First-principles data

amorphous ZrO2 film with TiN(001) top and bottom electrodes, model's 5 Zr atoms bonded to six O and one N in the amorphous ZrO2 in a stack | PBEsol on r2SCAN geometries (remark: atoms' shifts narrowly missed their lab check; one small model of the interface; the stack has a lower, rebuilt form; the shift's zero is unsure by a few tenths of an eV) | mean Zr 3d binding energy shift in the initial-state approximation, relative to the average binding energy in amorphous ZrO2 at 3–5.5 Å from the metal: -0.01 eV | lowest Zr 3d binding energy shift in the initial-state approximation, relative to the average binding energy in amorphous ZrO2 at 3–5.5 Å from the metal: -0.63 eV | maximum initial-state Zr 3d core-level shift relative to the mean line in amorphous ZrO2 3 to 5.5 Å from the metal: 0.41 eV